{"formula": "Hf0.5Zr0.5O2 with the monoclinic P21/c structure, Ho acceptors on 18.8% of the cation sublattice, O-site vacancies (4.69%) providing charge compensation", "case": "zero stress, one Hf13Zr13Ho6O61 special quasirandom structure (SQS)", "xc": "HSE06 on r²SCAN+rVV10 geometries", "remark": "not checked against measurements; 4f levels left out", "calculated band gap (counting any defect levels) [eV]": 5.21}
{"formula": "clean β-Si3N4(0001) surface", "case": "C atom (in C2H5; bonded to 2 H and C, and to Si of the surface; one of 2 alike) of reacted GaEt3 (split into C2H5Ga (on N) and 2 × C2H5 (on Si)), adsorbed at an areal density of 0.67/nm²", "xc": "PBEsol ΔSCF on r²SCAN+rVV10 geometries", "remark": "not checked against measurements; the surface is metastable, as it has a lower form; other products may be lower", "core-level C 1s binding-energy shift (relative to C bonded to 2 H, C and Ga in gaseous GaEt3) [eV]": -0.37}
{"formula": "amorphous In-Ga-Zn oxide (In:Ga:Zn = 2:1:2)", "case": "O atom (neighbours Ga at 1.88 Å (which has 4 O), In at 2.06 Å (4 O), In at 2.23 Å (6 O); 1.68 Å from the defect) at an O vacancy (charge +2; the missing O was bonded to 1 In, 1 Ga and 1 Zn; nearest metals Ga at 1.9 Å, Zn at 2.0 Å, In at 2.6 Å, Ga at 3.3 Å and Ga at 3.3 Å), 1 eV broadening, energy scale calibrated to ZnO's measured peak", "xc": "r²SCAN with half a core hole", "remark": "not checked against measurements; a learned potential made the glass; includes a lasting rearrangement of the glass", "peak cross-section of the O K-edge absorption (1st of 2 peaks) [Mb]": 1.10, "peak cross-section of the O K-edge absorption (2nd of 2 peaks) [Mb]": 0.75}
{"formula": "low-density a-InGaZnO4 model with ρ = 5.24 g·cm⁻³", "case": "O atom (neighbours Ga at 1.87 Å (which has 4 O), Zn at 1.89 Å (3 O), Zn at 2.06 Å (4 O), Zn at 2.12 Å (4 O); 3.26 Å from the defect) at an O vacancy (charge +2; the missing O was bonded to 2 Ga and 2 Zn; nearest metals Zn at 1.8 Å, Zn at 2.5 Å, Ga at 2.5 Å, Ga at 2.6 Å and Zn at 3.5 Å), spectral broadening 1 eV, measured ZnO peak used as the energy calibration standard", "xc": "r²SCAN with a full core hole", "remark": "such values missed their lab check; a learned potential made the glass; includes a lasting rearrangement of the glass", "onset of the O K-edge absorption (where the cross-section reaches 0.25 Mb) [eV]": 532.18, "centroid of the O K-edge absorption (over 528 to 548 eV) [eV]": 538.93, "peak energy of the O K-edge absorption (1st of 4 peaks) [eV]": 534.6, "peak energy of the O K-edge absorption (2nd of 4 peaks) [eV]": 537.6, "peak energy of the O K-edge absorption (3rd of 4 peaks) [eV]": 540.0, "peak energy of the O K-edge absorption (4th of 4 peaks) [eV]": 542.0}
{"formula": "amorphous indium-gallium oxide (1:2 In:Ga)", "case": "In atom (bonded to 6 O; 3.82 Å from the defect) at an O vacancy holding two H (charge 0; as two H on metals; the missing O was bonded to 2 In and 1 Ga; nearest metals Ga at 1.9 Å, Ga at 2.7 Å, In at 2.9 Å, Ga at 3.2 Å and In at 3.3 Å)", "xc": "DFT-r2SCAN", "remark": "such values missed their lab check, which had only other elements; a learned potential made the glass", "quadrupole coupling C_Q of ¹¹⁵In [MHz]": -183, "field-gradient asymmetry η": 0.47}
{"formula": "uncovered (111) face of iridium", "case": "band of the Ir-Si stretch of Si bonded to three C and Ir (mixed with the skeletal bend at Si bonded to three C and Ir; one mode per cell) at the reacting site after the step SiHMe3 → SiMe3* + H*, computational cell 1.0 nm² in area", "xc": "rev-vdW-DF2", "remark": "the product may have lower forms", "mean length of the stretching bonds [Å]": 2.441}
{"formula": "tetragonal (P42/nmc) HfO2 with Al on 6.25% of the cation sites and Nb on 6.25% of the cation sites", "case": "clamped to the polar phase's (001) plane at -2% biaxial strain, in its own lowest orientation, one quasi-random Hf28Al2Nb2O64 cell", "xc": "DFT (LDA)", "remark": "the same calculation in r2SCAN+rVV10 missed its lab check; the tetragonal cell is distorted, and is tetragonal only on average", "energy relative to the polar Pca21 film [meV per formula unit]": 26.3}
{"formula": "OH-terminated α-cristobalite SiO2(101) with 4.9 single Si-OH groups per nm²", "case": "gain peak (mostly the O-H stretch of OH bonded to Si) in the infrared difference spectrum (after less before, reacting groups only, field normal to the surface, 20 cm-1 line width) of the step O-SiMe3* + AlCl3 → O-AlCl2* + SiMe3Cl (earlier: SiMe3(NMe2) binds at O-H and loses NMe2 as HNMe2), computational cell 1.6 nm² in area", "xc": "r²SCAN+rVV10", "remark": "not checked against measurements; the product may have lower forms", "infrared intensity gained (per cell, as that of one line of the same height) [km/mol]": 5.8}
{"formula": "HBr-adsorbed anatase TiO2(001) (0.8 HBr/nm², initially bare)", "case": "periodic surface cell, 1.28 nm² in area", "xc": "r²SCAN+rVV10", "remark": "a rebuilt layer, which a real surface needn't reach; from a provisional projection; the starting surface has a lower form", "mean ICOHP of the intact back bonds to Ti before the modification (surface O bonded to 1 H of the added atoms) [eV]": -2.69, "mean ICOHP of the intact back bonds to Ti after the modification (surface O bonded to 1 H of the added atoms) [eV]": -6.48}
{"formula": "gas-phase dissociative electron attachment e⁻ + LaH(NEtMe)2 → La(NEtMe)2⁻ + H", "xc": "B2GP-PLYP-D3(BJ)//ωB97X-D3(BJ)", "remark": "not checked against measurements", "thermochemical threshold energy at 0 K [eV]": 2.26}
{"formula": "tungstenite (tungsten disulfide)", "sg": "P6_3/mmc", "case": "missing W atom, net magnetization 0 μB (q = 0), 1 μB (q = -1)", "xc": "DFT-r2SCAN", "remark": "such energies were too low in their lab check", "vertical emission energy if radiative (electron capture at charge 0) [eV]": 0.92, "vertical photoionization energy (electron release from charge -1) [eV]": 1.04, "vertical photoionization energy (hole release from charge 0) [eV]": 0.17}
{"formula": "amorphous phase of In-Ga-Zn-O with 2:1:3 cation stoichiometry", "case": "O atom (bonded to 1 In, 1 Ga and 1 Zn; 2.83 Å from the defect) at an O vacancy holding two H (charge +2; as one H on metal and a hydroxyl; the missing O was bonded to 2 In and 2 Zn; nearest metals In at 2.1 Å, In at 2.2 Å, Zn at 2.6 Å, Zn at 3.1 Å and Zn at 3.2 Å)", "xc": "DFT-r2SCAN", "remark": "not checked against measurements; a learned potential made the glass; without the cell's charged background, about 0.2 eV higher per unit of positive charge; with the core hole its sign may differ", "initial-state O 1s binding-energy shift (relative to its element's mean in the defect-free film) [eV]": -0.09, "initial-state O 1s binding-energy shift (relative to the same atom without the defect) [eV]": 0.25}
{"formula": "amorphous gallium-zinc oxide (5:1 Ga:Zn)", "case": "O atom (bonded to 3 Ga; 3.08 Å from the defect) at an O vacancy holding two H (charge 0; as two H on metals; the missing O was bonded to 2 Ga and 1 Zn; nearest metals Ga at 1.7 Å, Ga at 1.9 Å, Zn at 2.0 Å, Ga at 3.0 Å and Ga at 3.2 Å)", "xc": "DFT-r2SCAN", "remark": "not checked against measurements; a learned potential made the glass; with the core hole its sign may differ", "initial-state O 1s binding-energy shift (relative to its element's mean in the defect-free film) [eV]": 0.19, "initial-state O 1s binding-energy shift (relative to the same atom without the defect) [eV]": -0.01}
{"formula": "amorphous In-Ga-Zn oxide (In:Ga:Zn = 1:4:1)", "case": "Ga atom (bonded to 5 O; 3.96 Å from the defect) at an O vacancy holding one H (charge -1; as H on metal; the missing O was bonded to 1 In, 1 Ga and 2 Zn; nearest metals Zn at 1.9 Å, Zn at 2.0 Å, Ga at 2.2 Å, In at 2.2 Å and Ga at 3.4 Å)", "xc": "DFT-r2SCAN", "remark": "such values missed their lab check; a learned potential made the glass; metals trap two of the electrons, and in HSE06 such forms are almost never as stable as charge +1; includes a lasting rearrangement of the glass; the sign means little, as η is near 1", "quadrupole coupling C_Q of ⁷¹Ga [MHz]": 7.7, "field-gradient asymmetry η": 0.95}
{"formula": "c-boron nitride", "case": "defect pair of the H interstitial and B-site Mg, charge +1, spin 1/2, about Cs symmetry, nucleus: N with 4 B at 1.55 to 1.57 Å, 2.36 Å from the atom with the most spin", "xc": "DFT-HSE06", "remark": "probably depends on the cell's size", "isotropic ¹⁴N hyperfine coupling a [MHz]": 3.87, "axial ¹⁴N hyperfine coupling b (A∥ = a + 2b) [MHz]": 3.87, "quadrupole coupling eQVzz/h of ¹⁴N [MHz]": 0.52, "field-gradient asymmetry η": 0.28, "net spin on the atom (in its Voronoi cell) [electrons]": 0.060, "net s spin on the atom (in its PAW sphere) [electrons]": 0.002}
{"formula": "MgO", "sg": "Fm-3m", "case": "N on O's site, net spin 1 μB at charge 0 and 0 μB at charge -1", "xc": "DD-r²SCAN", "transition level above valence band (0/-1) [eV]": 3.68, "transition level below conduction band (0/-1) [eV]": 4.94}
{"formula": "GaN(0001) with 0.75 ML Cl (relative to top-layer Ga)", "case": "ligand transfer Cl* + Hacac → acac* + HCl, which hands acac to a top Ga atom (originally bonded to 3 N and 2 Cl), periodic surface cell, 1.05 nm² in area", "xc": "rev-vdW-DF2//r²SCAN+rVV10", "remark": "not checked against measurements; includes a rearrangement after desorption; other bonds change too; the polar slab has an unscreened field", "desorption energy of the gaseous product [eV]": -0.41}
{"formula": "reactant-side complex (gas-phase ligand exchange, MoOCl3 + Al(C2H5)3 → MoO(C2H5)Cl2 + Al(C2H5)2Cl)", "case": "spin-1/2 state", "xc": "ωB97X-D3(BJ)", "Al-Cl distance (bond that the reaction forms) [Å]": 4.59, "Al-Cl Mayer bond order (bond that the reaction forms)": 0.00}
{"formula": "interstitially incorporated Rh in amorphous Nb2O5", "case": "charge +1, Fermi level at the gap centre, ⟨lowest-energy site⟩ averaged over the simulation cells", "xc": "DFT-r2SCAN", "remark": "not checked against measurements; a learned potential made the glass; the glass settled further in some cells", "solution energy (against bulk Rh) [eV]": 0.56, "solution energy (against a free Rh atom) [eV]": -4.85}
{"formula": "Al–Br bond cleavage in surface-bound Al(N(CH3)2)2Br, giving adsorbed Al(N(CH3)2)2 and adsorbed Br, on Al-terminated D023 ZrAl3(110)", "xc": "rev-vdW-DF2", "remark": "this method puts whole depositions too far uphill", "reaction energy (each species adsorbed separately) [eV]": 0.01}
{"formula": "α-AlF3(01-12) at its sixfold site", "case": "reaction AlBr* + F* + SiBr4(g) → AlBr2* + SiFBr3(g) at a top Al atom (originally bonded to 6 F), 1.92 nm² cell", "xc": "ωB97M-V//r²SCAN+rVV10", "remark": "not checked against measurements; a state may be metastable", "reaction energy of the ligand's uptake [eV]": 0.32}
{"formula": "Cl interstitial in amorphous In-Ga-Zn-O (In:Ga:Zn = 1:1:2)", "xc": "HISS", "remark": "a learned potential made the glass; not checked against measurements; a lower hop is often missed; one hop doesn't show how mobile it is", "standard deviation over sites of the lowest single-hop barrier (charge -1, Cl moves to another place) [eV]": 0.65}
{"formula": "zincite (zinc oxide)", "case": "defect pair of a missing Zn atom and Zn-site Ga, net magnetization 2 μB (q = +1), 1 μB (q = 0)", "xc": "DFT-r2SCAN", "remark": "less sure for a partly filled level; one charge would lose its carrier to a band", "mass-weighted displacement ΔQ between the charge states (+1/0) [amu^½ Å]": 0.55, "largest displacement of an atom between the charge states (+1/0) [Å]": 0.02}
{"formula": "cleavage of the Hf–O bond by aqueous HF2⁻ in the Hf(OH)3-OHf(OH)3 cluster model of HfO2", "case": "extra explicit waters: 6, etchant: 1 M, path: new group binds to the metal first", "xc": "ωB97M-V/C-PCM//B3LYP-D4", "remark": "this method missed its lab check; includes the metal's uptake of water; the metal may hold too few waters; forms with a further bridge, which can be much lower, were left out", "Gibbs energy of the product complex relative to the separated reactants (25 °C) [kJ/mol]": -245.8}
{"formula": "uncovered amorphous Al2O3 surface", "case": "recoil ejection of Al from the surface, outward normal impulse on the aluminum atom, bound to the surface via 4 oxygen neighbors and recessed 1.23 Å from the highest atom, recoil energy 19.55 eV, one trajectory in a 1.11 nm² cell at 0 K", "xc": "r²SCAN molecular dynamics", "remark": "a learned potential made the glass", "magnetic moment within the Al's atomic spheres (at 4.62 fs) [μB]": 0.00, "magnetic moment within the Al's atomic spheres (at 9.54 fs) [μB]": 0.00, "magnetic moment within the Al's atomic spheres (at 14.04 fs) [μB]": 0.20, "magnetic moment within the Al's atomic spheres (at 20.08 fs) [μB]": 0.24, "magnetic moment within the Al's atomic spheres (at 27.04 fs) [μB]": 0.01, "magnetic moment within the Al's atomic spheres (at 33.41 fs) [μB]": 0.00}
{"formula": "HfO2", "sg": "Pca21", "case": "Ti on Hf's site next to interstitial H, charge -3, spin 1, about C1 symmetry, nucleus: Hf with 7 O at 2.05 to 2.22 Å, 3.46 Å from the atom with the most spin", "xc": "DD-PBE0 on HSE06 geometries", "remark": "hardly checked against measurements for such a metal; the electron may be partly the host's own; the isotropic part lacks core polarization", "isotropic ¹⁷⁷Hf hyperfine coupling a [MHz]": 4.82, "axial ¹⁷⁷Hf hyperfine coupling b (A∥ = a + 2b) [MHz]": -0.15}
{"formula": "trigonal Cu2Al3", "sg": "P-3m1", "case": "disorder due to antisite defects, long-range atomic order 0.75, ordered limit 1, random limit 0", "xc": "r²SCAN on PBEsol geometries", "remark": "a cell changed shape, which a film might not allow", "density of states at the Fermi level [states/(eV atom)]": 0.26, "energy above the perfect crystal [eV/atom]": 0.077}
{"formula": "TaN", "sg": "P-62m", "case": "B trapped at a vacancy of Ta, the lowest of the inequivalent Ta sites, B next to 2 N", "xc": "DFT-r2SCAN", "remark": "not checked against measurements; includes the vacancy's move to another kind of site", "binding energy of interstitial B to the vacancy (positive if they attract, without zero-point energy) [eV]": 2.31, "binding energy of interstitial B to the vacancy (positive if they attract, with zero-point energy) [eV]": 2.33}
{"formula": "ZrSSe stacked AbC AcB on a SnS2 layer, its Se side down and S side up (Se-Zr-S)", "case": "atomic planes listed from the bottom, A/B/C for anions, layers strained to share one in-plane unit cell", "xc": "DFT (LDA)", "remark": "not checked against measurements", "valence band maximum relative to the vacuum above [eV]": -5.835, "conduction band minimum relative to the vacuum above [eV]": -5.499}
{"formula": "amorphous indium-gallium oxide (2:1 In:Ga)", "case": "In atom (with a share of the trapped electrons; neighbours O at 2.21, 2.25, 2.31, 2.35 and 2.40 Å; nearest metal In at 2.84 Å; 5.91 Å from the defect) at interstitial H (charge -1; as a hydroxyl; nearest metals In at 2.5 Å, In at 2.6 Å, In at 2.7 Å, Ga at 2.8 Å and Ga at 3.1 Å)", "xc": "LAK ΔSCF on r²SCAN geometries", "remark": "not checked against measurements; a learned potential made the glass; metals trap two of the electrons, and in HSE06 such forms are almost never as stable as charge +1; includes a lasting rearrangement of the glass; without the cell's charged background, about 0.2 eV higher per unit of positive charge", "core-level In 3d binding-energy shift (relative to its element's mean in the defect-free film) [eV]": -0.29}
{"formula": "gas-phase reaction [ZnMe(SH)]2 → 2 ZnMe(SH)", "xc": "a collision-limit estimate on ωB97M-V//PBE0-D3(BJ)", "remark": "not checked against measurements; at the collision or kT/h limit", "log10 of an upper bound on the high-pressure rate constant in s⁻¹ (400 °C)": 13.1}
{"formula": "N2H4* → NH2NH* + H* on Cp-precovered Ru(10-15) (1.8 Cp/nm²)", "case": "slab area 1.69 × 10⁻¹⁴ cm² per cell", "xc": "harmonic transition-state theory on rev-vdW-DF2", "remark": "this method missed its lab check on clean surfaces' barriers; any barrier to entering the layer is left out", "log10 of the reaction probability per collision from the gas (300 °C, if the layer doesn't block it)": 0.0}